Calculated properties

zinc-blende gallium monoarsenide in F-43m, #216, W-for-Ga substitution (WGa) / HSE06 / nearest-neighbour W–As distance, charge state +1 2.45 Å / W displacement from the ideal lattice site, charge state +1 0.08 Å / nearest-neighbour W–As distance, charge state 0 2.43 Å / W displacement from the ideal lattice site, charge state 0 0.02 Å / nearest-neighbour W–As distance, charge state -1 2.41 Å / W displacement from the ideal lattice site, charge state -1 0.04 Å
ZB indium monoarsenide, interstitial W (W_i) / DD-RSH-CAM (remark: this charge state isn't settled) / nearest-neighbour W–As distance, charge state +3 2.53 Å / nearest-neighbour W–As distance, charge state +1 2.59 Å